Relaxed structures from a DFT study of these cases:
- Ag on Ni's site in Ni3Si (Pm-3m)
- Ag on Si's site in Ni3Si (Pm-3m)
- interstitial Ag in Ni3Si (Pm-3m)
- an added Ag atom in Ni3Si (Pm-3m)
- dissolved Ag in Ni3Si (Pm-3m)
- Ag migration by the interstitial mechanism in Ni3Si (Pm-3m)
- Ag migration by the vacancy mechanism in Ni3Si (Pm-3m)

They can include metastable forms and reference structures, such as a clean host or a free molecule. Learned potentials proposed many of the starting structures, and made any amorphous part.

The perfect supercell (81 Ni and 27 Si atoms), relaxed in r2SCAN:
108
Lattice="10.3931 0 0 0 10.3931 0 0 0 10.3931" pbc="T T T"
Si 3.458 -0.001 0
Si 6.923 -0.001 0
Si 10.387 -0.001 0
Ni 1.726 1.731 0
Ni 5.191 1.731 0
Ni 8.655 1.731 0
Si 3.458 3.463 0
Si 6.923 3.463 0
Si 10.387 3.463 0
Ni 1.726 5.195 0
Ni 5.191 5.196 0
Ni 8.655 5.196 0
Si 3.458 6.928 0
Si 6.923 6.928 0
Si 10.387 6.928 0
Ni 1.726 8.66 0
Ni 5.191 8.66 0
Ni 8.655 8.66 0
Ni 1.726 -0.001 1.733
Ni 5.191 -0.001 1.732
Ni 8.655 -0.001 1.732
Ni 3.458 1.731 1.732
Ni 6.923 1.731 1.732
Ni 10.387 1.731 1.733
Ni 1.726 3.463 1.733
Ni 5.191 3.463 1.732
Ni 8.655 3.464 1.732
Ni 3.459 5.195 1.732
Ni 6.923 5.196 1.732
Ni 10.387 5.196 1.733
Ni 1.727 6.928 1.733
Ni 5.191 6.928 1.732
Ni 8.655 6.928 1.733
Ni 3.458 8.66 1.732
Ni 6.923 8.66 1.732
Ni 10.387 8.66 1.733
Si 3.458 -0.001 3.465
Si 6.923 -0.001 3.465
Si 10.387 -0.001 3.465
Ni 1.726 1.731 3.465
Ni 5.191 1.731 3.465
Ni 8.655 1.731 3.465
Si 3.458 3.463 3.465
Si 6.923 3.463 3.465
Si 10.387 3.464 3.465
Ni 1.727 5.196 3.465
Ni 5.191 5.195 3.465
Ni 8.655 5.196 3.465
Si 3.459 6.928 3.465
Si 6.923 6.928 3.465
Si 10.387 6.928 3.465
Ni 1.727 8.66 3.465
Ni 5.191 8.66 3.465
Ni 8.655 8.66 3.465
Ni 1.726 -0.001 5.197
Ni 5.191 -0.001 5.197
Ni 8.655 -0.001 5.197
Ni 3.459 1.731 5.197
Ni 6.923 1.731 5.197
Ni 10.387 1.731 5.197
Ni 1.727 3.463 5.197
Ni 5.191 3.463 5.197
Ni 8.655 3.464 5.197
Ni 3.459 5.196 5.197
Ni 6.923 5.196 5.197
Ni 10.387 5.196 5.197
Ni 1.726 6.928 5.197
Ni 5.191 6.928 5.197
Ni 8.655 6.928 5.197
Ni 3.458 8.66 5.197
Ni 6.923 8.66 5.197
Ni 10.387 8.66 5.197
Si 3.458 -0.001 6.929
Si 6.923 -0.001 6.929
Si 10.387 -0.001 6.929
Ni 1.726 1.731 6.929
Ni 5.191 1.731 6.929
Ni 8.655 1.731 6.929
Si 3.458 3.463 6.929
Si 6.923 3.463 6.929
Si 10.387 3.463 6.929
Ni 1.726 5.196 6.929
Ni 5.191 5.196 6.929
Ni 8.655 5.196 6.929
Si 3.458 6.928 6.929
Si 6.923 6.928 6.929
Si 10.387 6.928 6.929
Ni 1.726 8.66 6.929
Ni 5.191 8.66 6.929
Ni 8.655 8.66 6.929
Ni 1.726 -0.001 8.661
Ni 5.191 -0.001 8.661
Ni 8.655 -0.001 8.661
Ni 3.458 1.731 8.661
Ni 6.923 1.731 8.661
Ni 10.387 1.731 8.661
Ni 1.726 3.463 8.661
Ni 5.191 3.463 8.661
Ni 8.655 3.463 8.661
Ni 3.458 5.196 8.661
Ni 6.923 5.196 8.661
Ni 10.387 5.196 8.661
Ni 1.726 6.928 8.661
Ni 5.191 6.928 8.661
Ni 8.655 6.928 8.661
Ni 3.458 8.66 8.661
Ni 6.923 8.66 8.661
Ni 10.387 8.66 8.661
